Computed values

crystal	symmetry	method	remark	result
rhombohedral Fe2MnNi2	R-3m	GGA-PBEsol	doubtful	density 9.143 g/cm³; mean distance to the nearest neighbour 2.432 Å; lattice constant a 2.437 Å; lattice constant c 30.09 Å; mean distance from the Mn site to its 12 nearest neighbours 2.433 Å
orthorhombic Si6Ta2Ti	C222	PW91	-	calculated band gap 0.00 eV